{"formula": "Mg2MnNi3", "sg": "P63/mmc", "xc": "DFT-r2SCAN", "bulk modulus B0 [GPa]": 118}
{"formula": "Al3GaSb2As2", "sg": "Cmm2", "xc": "DFT-r2SCAN", "bulk modulus B0 [GPa]": 64}
{"formula": "Hg2Zn4S2TeSe3", "sg": "Cm", "xc": "Stillinger-Weber (force field)", "bulk modulus B0 [GPa]": 71}
{"formula": "Hf2ScRh2In3", "sg": "Ama2", "xc": "PET-OMat-S (machine-learned potential)", "bulk modulus B0 [GPa]": 108}
{"formula": "Au2CuSn4", "sg": "C2/m", "xc": "DFT-PBEsol", "bulk modulus B0 [GPa]": 78}
{"formula": "YScVAsO8", "sg": "I-4m2", "xc": "DFT-HSE06", "bulk modulus B0 [GPa]": 144}
{"formula": "V2Ru2Ga", "sg": "Cmcm", "xc": "PET-MAD-S 1.6 (machine-learned potential)", "bulk modulus B0 [GPa]": 198}
{"formula": "Sn2GeN4", "sg": "Imma", "xc": "DFT-r2SCAN", "bulk modulus B0 [GPa]": 199}
{"formula": "Co2Al3Si", "sg": "Fd-3m", "xc": "DFT-HSE06", "bulk modulus B0 [GPa]": 169}
{"formula": "In5AlAs2P4", "sg": "P1", "xc": "PET-OMAD-S (machine-learned potential)", "bulk modulus B0 [GPa]": 63}
{"formula": "Ba3TiAl2O9", "sg": "P-3m1", "xc": "MACE-MPA-0 (machine-learned potential)", "bulk modulus B0 [GPa]": 150}
{"formula": "Zr5S4", "sg": "I4/m", "xc": "MACE-MPA-0 (machine-learned potential)", "bulk modulus B0 [GPa]": 86}
{"formula": "V3BC", "sg": "Cmcm", "xc": "DFT-PBEsol", "bulk modulus B0 [GPa]": 273}
{"formula": "Pt5Cu7", "sg": "C2/m", "xc": "PET-OMat-S (machine-learned potential)", "bulk modulus B0 [GPa]": 180}
{"formula": "CoAg3Zn4", "sg": "P4/mmm", "xc": "DFT-PBEsol", "bulk modulus B0 [GPa]": 125}
{"formula": "MnCoGa", "sg": "I4mm", "xc": "DFT-r2SCAN", "bulk modulus B0 [GPa]": 156}
{"formula": "In5Ga3Se6S2", "sg": "P3m1", "xc": "PET-OMat-S+D3(BJ) (machine-learned potential)", "bulk modulus B0 [GPa]": 30}
{"formula": "Be2In4SiGeN8", "sg": "Amm2", "xc": "SevenNet-0 (machine-learned potential)", "bulk modulus B0 [GPa]": 149}
{"formula": "In5P4Sb", "sg": "I-4m2", "xc": "DFT (LDA)", "bulk modulus B0 [GPa]": 64}
{"formula": "Zr4Ag3", "sg": "I4/mmm", "xc": "EAM (force field)", "bulk modulus B0 [GPa]": 112}
{"formula": "Sr4Pd3Au5Sn2Ge6", "sg": "Fmm2", "xc": "PET-OMAD-S (machine-learned potential)", "bulk modulus B0 [GPa]": 80}
{"formula": "Ir3Co4", "sg": "R3m", "xc": "MACE-MPA-0 (machine-learned potential)", "bulk modulus B0 [GPa]": 266}
{"formula": "Ti3Mo3Al2", "sg": "R32", "xc": "DFT-PBEsol", "bulk modulus B0 [GPa]": 171}
{"formula": "TiMoSn", "sg": "I4/mmm", "xc": "DFT-PBEsol", "bulk modulus B0 [GPa]": 130}